Computed values

a-InGaZnO4 at a low density of 4.75 g/cm³, O atom (bonded to 1 In, 1 Ga and 1 Zn; 3.42 Å from the defect) at interstitial H (charge -1; as H on metal; nearest metals Ga at 1.6 Å, In at 2.6 Å, Zn at 2.7 Å, In at 3.4 Å and Ga at 3.6 Å)
functional: LAK on r2SCAN geometries
remark: such values missed their lab check; a learned potential made the glass; usually not the lowest form at this charge
¹⁷O QCC (C_Q): 4.13 MHz